Calculated properties

reaction Ni(tmeda)(C2H5)Cl* → Ni(tmeda)Cl* + C2H5* on Al-terminated Ni2Al3(10-11), tmeda: tetramethylethylenediamine
functional: RPBE//rev-vdW-DF2
remark: a bond is so stretched that an adsorbate may be little more than its pieces; a pose with a barely broken bond is lower
activation barrier from the adsorbed reactant: 0.31 eV

monoclinic ZrO$_{2}$ (space group P2$_{1}$/c, No. 14), N$_{\mathrm{O}}$, O site with 3 Zr ligands, mean bond length 2.09 Å, net spin moment 0 μB when the charge is +3 and 1 μB when it is +2, metastable geometry at charge +3
functional: r2SCAN + one-dimensional multiphonon theory with HSE06 coupling
remark: one charge is never the lowest (negative U); a lower electronic state was found; the host also self-traps holes; the repulsion is overstated; such values missed their lab check badly, and real capture can be far faster
direct multiphonon capture cross-section at 300 K (hole capture at charge +2): 8e-23 cm²

gas-phase dissociative electron attachment e⁻ + TeCl(NHtBu) → TeCl⁻ + NHtBu
functional: ωB97M-V//ωB97X-D3(BJ)
remark: not checked against measurements
thermochemical threshold energy at 0 K: -0.08 eV

the aqueous cleavage of the B-O bond of B(OH)2-OSi(OH)3 (a cluster model of borosilicate glass) by water (helped by H3PO4), 3 further explicit waters, etchant at 1 mol/L, associative path
functional: ωB97M-V/C-PCM//B3LYP-D4
remark: this method missed its lab check
Gibbs energy of the product complex relative to the separated reactants (25 °C): 23.9 kJ/mol

reaction Si2Cl6* → 2 SiCl3* on Ni/Si-terminated NiSi(111) precovered with 1.9 Me-amd per nm², 1.54 nm² cell, Me-amd: N,N'-dimethylacetamidinate
functional: r2SCAN+rVV10//rev-vdW-DF2
remark: the same calculation in rev-vdW-DF2 missed its lab check on clean surfaces' barriers; the search may have missed a lower arrangement of the layer; only an estimate, as no saddle converged; the clean surface's cell may differ in width; the clean surface's value is doubtful
energy of the transition state less that on the clean surface, both relative to the gas: -0.05 eV

thermal ALD of CuAl2 on Al/Cu-terminated θ-CuAl2(101) from [Cu(Me-amd)]2, then Al(CH3CH(CH2)CH3)3, doses: 10 Pa for 2 s then 100 Pa for 10 s, with 5 s purges, Me-amd: N,N'-dimethylacetamidinate
functional: a mean-field microkinetic model on RPBE//rev-vdW-DF2 (worse than guessing on published processes)
remark: this model missed its lab check; growth from the precursor alone may be false; the precursor already loosens a ligand as it lands; the model has no sink for the precursor's carbon, so any that stays limits growth; saturation is unsure, as dense layers rebuild the surface; no growth of CuAl2, with solid C favoured; that may be false, as this functional puts deposition too far uphill
net Al growth per cycle (100 °C): 0.00 atoms/nm²
net Cu growth per cycle (100 °C): 0.00 atoms/nm²

a-ZrO$_{2}$/a-Al$_{2}$O$_{3}$ stack, O atom (bonded to 3 Zr at 2.07 to 2.24 Å; 2.3 Å from the defect's centre; 4.7 Å into the amorphous ZrO2 from the other interface) at an O vacancy (charge +2; 5.5 Å into the amorphous ZrO2 from the interface) in a stack
functional: HSE06
remark: one small model of the interface; includes a wider rearrangement of the stack
intrinsic-atomic-orbital (IAO) charge of O (ground state): -0.84 e

reactant adduct of the vapor-phase abstraction step SnCl$_{2}$ + CH$_{3}$ → SnCl + CH$_{3}$Cl, doublet spin state
functional: PBE0-D3(BJ)//ωB97X-D3(BJ)
remark: not checked against measurements
enthalpy at 298 K relative to the separated reactants: -96.7 kJ/mol

Si(CH$_{3}$)$_{3}$(OH)/W(110)
functional: optB88-vdW//rev-vdW-DF2
remark: the same calculation in rev-vdW-DF2 missed its lab check
adsorption energy (negative if bound): -1.13 eV
formation energy (against CH4(g), SiH4(g), H2O(g) and H2(g)): -1.34 eV

diamond cubic Si (space group Fd$\bar{3}$m, No. 227), Pt$_{\mathrm{Si}}$-O$_{\mathrm{i}}$ complex, total spin moment of 1 μB in the +1 charge state and 0 μB in the 0 charge state
functional: DD-r2SCAN
remark: such barriers missed their lab check, and real ones can be far lower
Marcus capture barrier (electron capture at charge +1): 1.93 eV
Marcus capture barrier (hole capture at charge 0): 0.00 eV

Mo (space group Im$\bar{3}$m, No. 229), ordered alloy with Sc substituting for 1 of 16 Mo atoms, Mo$_{15}$Sc (Pm-3m), neutral cell, [100] uniaxial tension with lateral and shear stresses relaxed
functional: RPBE
remark: not checked against measurements; earlier instabilities weren't tested
ideal tensile strength (first peak of the true stress): 25.0 GPa
engineering tensile strain at the peak stress: 13.2 %
change in the ideal tensile strength from the pure host's: -8.8 %

Sb2Te3, recoiling Te atom, tetradymite structure, bonded to 3 Sb, 140-atom cell at 0 K, at r2SCAN+rVV10's lattice, kicked about 3° off [000-1], 121° from pointing at a bonded neighbour, on a line that passes 2.2 Å from the Sb atom 4.8 Å ahead, one trajectory after a recoil of 10.9 eV
functional: RPBE on r2SCAN geometries
remark: not checked against measurements
potential energy over the perfect crystal's (at the trajectory's highest frame): 8.67 eV

Ni2Si (space group Pnma), S migration by the interstitial mechanism, in the fastest direction, along [010], under 1 bar each of H2S and H2, as if the solution stayed dilute and no compound formed
functional: PBEsol + harmonic transition-state theory on rescaled r2SCAN geometries and vibrations
remark: not checked against measurements; the small cell strains the interstitial, raising its energy; the small cell strains the saddle, raising its energy; an unconverged hop may be higher
log10 of the permeability in atoms/(m s) (100 °C): -41.7
log10 of the permeability in atoms/(m s) (400 °C): -14.6
log10 of the permeability in atoms/(m s) (800 °C): -1.9

non-crystalline In-Ga oxide of metal composition In:Ga = 1:2, In atom (bonded to 6 O; 3.63 Å from the defect) at an O vacancy (charge +2; the missing O was bonded to 2 In and 2 Ga; nearest metals Ga at 2.3 Å, In at 2.4 Å, Ga at 2.4 Å, In at 2.4 Å and Ga at 3.3 Å)
functional: r2SCAN
remark: not checked against measurements; a learned potential made the glass; without the cell's charged background, about 0.2 eV higher per unit of positive charge; with the core hole its sign may differ
initial-state In 1s binding-energy shift (relative to its element's mean in the defect-free film): 0.24 eV
initial-state In 1s binding-energy shift (relative to the same atom without the defect): 0.05 eV

hydroxylated monoclinic HfO2(001), with 7.6 bridging OH per nm², band of the Hf-O stretch of OH bonded to three Hf (the lower in wavenumber of 2 such; one mode per cell) at the reacting site before the step O-H* + O-HfCl3* → (O)2HfCl2* + HCl (earlier: HfCl4 binds at O-H and loses Cl as HCl; one surface proton had also moved), 1.1 nm² cell
functional: rev-vdW-DF2
remark: such values missed their lab check in r2SCAN+rVV10; less sure, as it couples to atoms that were held
harmonic wavenumber: 401 cm-1

overlayer of Al$_{2}$O$_{3}$ on (001)-oriented InP terminated by indium atoms, P atom (bonded to 4 In at 2.60 to 2.69 Å; 2.6 Å from the defect's centre; 1.6 Å into the InP from the interface) at an In dangling bond (backed by two P and one O) (charge +1; 0.6 Å into the InP from the interface) in a stack
functional: PBEsol ΔSCF on HSE06 geometries
remark: atoms' shifts narrowly missed their lab check; one small model of the interface; the defect has rebonded away from its first site
core-level P 2p binding-energy shift (relative to the same atom without the defect): 0.58 eV
initial-state part of the P 2p shift (relative to the same atom without the defect): 0.65 eV
final-state (screening) part of the P 2p shift (relative to the same atom without the defect): -0.07 eV

one He atom on free-standing graphene with a trivacancy
functional: rev-vdW-DF2 on r2SCAN+rVV10 geometries
remark: r2SCAN+rVV10 missed its lab check on the few such cases measured; assumes that the spin changes freely; partly strain, at r2SCAN+rVV10's lattice constant
barrier to pass through the sheet from its physisorption well: 1.50 eV

amorphous indium gallium zinc oxide with an atomic ratio of In:Ga:Zn = 1:2:1, O atom (bonded to 1 In and 2 Ga at 1.85 to 2.06 Å), quenched structure 6, no defects
functional: r2SCAN
remark: such values missed their lab check; a learned potential made the glass
quadrupole coupling C_Q of ¹⁷O: 5.85 MHz
field-gradient asymmetry η: 0.47

second intermediate in the aqueous cleavage of the Si-N bond of Si(NHSiH3)2(NH2)-NH2 (a cluster model of silicon nitride) by HO2⁻ (keeping its O-O bond), 3 further explicit waters, etchant at 1 mol/L, associative path; at this point: adduct
functional: ωB97M-V/SMD//B3LYP-D4
Si-N Wiberg bond order (bond to the leaving group): 0.75
intrinsic atomic orbital charge on the central Si: 1.71 e
intrinsic atomic orbital charge on the leaving N: -1.01 e
Si-O Wiberg bond order (new bond): 0.55

Ta2Si (space group I4/mcm), free-standing 0.73 nm thick (110) film, 7 atomic layers, both faces Ta-terminated and cut 0.75 Å above the next Si layer, 300 K, current along [1-1-1]
functional: PBEsol + non-self-consistent spin-orbit coupling on rescaled r2SCAN geometries
remark: not checked against measurements
ballistic conductance per width (Fermi level shifted by -0.2 eV): 5.63 G₀/nm
ballistic conductance per width (Fermi level shifted by -0.1 eV): 4.36 G₀/nm
ballistic conductance per width (Fermi level shifted by +0.1 eV): 5.08 G₀/nm
ballistic conductance per width (Fermi level shifted by +0.2 eV): 5.12 G₀/nm

AlF$_{3}$/Rh(100)
functional: rev-vdW-DF2
shortest bond from adsorbate Al to surface Rh: 2.50 Å
shortest bond from adsorbate F to surface Rh: 2.33 Å
longest Al-F bond length within the adsorbate: 1.73 Å

normal In-O bond in the near-interface region of Al$_{2}$O$_{3}$ on cation-terminated In$_{0.5}$Ga$_{0.5}$As(001), 0.5 Å into the amorphous Al2O3 from interface 1, the upper cation-terminated (001) face of In0.5Ga0.5As against Al2O3, total charge 0, reaction: In-O + H2O → In-OH + H-O
functional: r2SCAN+rVV10
remark: one path at one site in one model; the products have a lower arrangement; not checked against measurements
reverse barrier: 0.65 eV
reaction energy (final less initial state): -0.18 eV

gaseous AlH(SiMe3), name: hydrido(trimethylsilyl)aluminium
functional: binary-encounter-Bethe (BEB) theory on Hartree-Fock orbitals with an ωB97M-V threshold
remark: this method missed its lab check
peak total electron-impact ionization cross section: 16.5 Å²

zinc-blende Si$_{0.5}$Ge$_{0.5}$, B$_{\mathrm{Ge}}$-P$_{\mathrm{Ge}}$ complex, an ordered alloy, charge 0, Cs symmetry, local vibrational mode: the 3rd highest of 10
functional: r2SCAN
share of the mode's kinetic energy (on the defect's B): 0.81
share of the mode's kinetic energy (on a Si 2.12 Å from the defect's B): 0.11
share of the mode's kinetic energy (on a Si 2.10 Å from the defect's B): 0.04
angle of the motion from a ⟨110⟩ direction (for the defect's B): 17 degrees